The aluminum-aluminum pair (Al_Hf–Al_Hf) in monoclinic HfO2 (P21/c) (net spin 1 μB at charge -1 and 0 μB at charge -2, in a metastable form at charge -2) was studied in HISS + one-dimensional multiphonon theory with HSE06 coupling (remark: one charge is never the lowest (negative U); one vibration describes it poorly; the carrier changes its orbital on the way; the host also self-traps holes; from an extrapolated curve; near or past the s-wave limit, so it only shows fast capture; such values missed their lab check badly, and real capture can be far faster), where its hole capture cross-section σ_p at 300 K via direct multiphonon emission, defect charge q = -2 before capture equals 5.7e-12 cm².